With DFT (r2SCAN), we obtain for ErCd [Pm-3m] an average Bader volume of Er of 18.8 Å³ and an average Bader volume of Cd of 31.2 Å³.
Calculations on CaMgNi3B [P6/mmm] with DFT (r2SCAN) yield a mean Bader effective charge Q_B of Ca of 1.32 e, a mean Bader effective charge Q_B of Mg of 1.44 e, a mean Bader effective charge Q_B of Ni of -0.81 e and a mean Bader effective charge Q_B of B of -0.33 e.